Computed values

a-InGaZnO4 obtained at a quenching rate of 3 K ps⁻¹, O atom (neighbours In at 2.05 Å (which has 5 O), In at 2.06 Å (4 O), In at 2.17 Å (5 O); 3.0 Å from the defect) at an O vacancy (charge +2; the missing O was bonded to 2 In, 1 Ga and 1 Zn; nearest metals In at 2.4 Å, In at 2.5 Å, Zn at 2.5 Å, Ga at 2.9 Å and Ga at 3.4 Å)
functional: r²SCAN
remark: such values missed their lab check; a learned potential made the glass
¹⁷O C_Q: 6.51 MHz
asymmetry parameter η of the electric field gradient tensor: 0.33